Simulation summary

When Al$_3$TiO$_6$ (R3, rhombohedral) is calculated with DFT-r2SCAN (remark: doubtful: it includes the strain energy of another functional's geometry), the E$_{form}$ is -3.23 eV per atom.
We ran DFT-PBEsol on HfW2VSi4 (Pm) and found that its electronic DOS in a window of about ±0.4 eV centered on the Fermi energy is 0.606 states/eV per atom, its degree of spin polarisation around E$_F$ is 3.88 % and its highest spin moment of any atom is 0.558 μ_B.
We ran DFT (LDA) on Sn$_2$YKO$_6$ (I$\bar{4}$2m, tetragonal) and found that its hole conductivity effective mass (directional harmonic mean) is 1.098 m_e.
We ran r²SCAN+rVV10 on BiAgNi$_3$ (P$\bar{6}$m2, hexagonal) and found that its electronic DOS in a window of about ±0.2 eV centered on the Fermi energy is 0.727 states/eV per atom.